Simulation summary

| compound | symmetry | system | functional | remark | result |
|---|---|---|---|---|---|
| MoC | P-6m2 | Be on Mo's site | DFT (r2SCAN) | not checked against measurements | solution energy (against bulk Be and bulk Mo) 4.21 eV |
| interstitially incorporated Co in amorphous LaAlO3 | - | charge +3, Fermi level at mid-gap, mean over cells' lowest sites | DFT (r2SCAN) | not checked against measurements; a learned potential made the glass | solution energy (against bulk Co) 1.94 eV; solution energy (against a free Co atom) -2.69 eV |
| dimolybdenum nitride | I41/amd, No. 141 | antimony atom occupying a nitrogen lattice site | DFT (r2SCAN) | not checked against measurements; the host's order may not be its lowest; the perfect host can distort, which makes this less sure; the ideal crystal is unstable in this method | solution energy (against bulk Sb and N2) 8.31 eV |
| niobium diboride | P6/mmm, No. 191 | lithium atom occupying a niobium lattice site | DFT (r2SCAN) | not checked against measurements; the ideal crystal is unstable in this method | solution energy (against bulk Li and bulk Nb) 0.10 eV |
| an extra Ge atom in amorphous AlN | - | charge 0, mean over cells' lowest sites | DD-PBE0 on r²SCAN geometries | not checked against measurements; a learned potential made the glass | solution energy (against a free Ge atom) -1.59 eV |
| niobium disilicide | P6222, No. 180 | manganese in an interstitial position | optB86b-vdW on r²SCAN geometries | not checked against measurements | solution energy (against bulk Mn) 1.74 eV |
| isolated Ir atom dissolved in a-SiO2 (OH:Si = 1:6) | - | charge +2, Fermi level at mid-gap, mean over cells' lowest sites | r²SCAN+rVV10 on r²SCAN geometries | not checked against measurements; the glass is a bond-switching model | solution energy (against bulk Ir) 6.93 eV; solution energy (against a free Ir atom) -0.64 eV |
| platinum dialuminide | Fm-3m, No. 225 | S bound to the Al vacancy, S next to 4 Pt and 6 Al, including the vacancy's formation, S taken from S2 gas, removed Al referred to the pure element | DFT (r2SCAN) | not checked against measurements | solution energy (without zero-point energy) 0.94 eV; solution energy (with zero-point energy) 0.95 eV |